| formula | system | method | ground-state Bader charge of Y [e] | defect-induced change in the Bader charge on yttrium [e] |
|---|---|---|---|---|
| C-type Y₂O₃ | Sn(Y), charge +1, on the Y site with 6 O at 2.28 Å, atom: Y with 6 O at 2.24 to 2.38 Å, 3.5 Å from the defect | r2SCAN | 2.20 | 0.00 |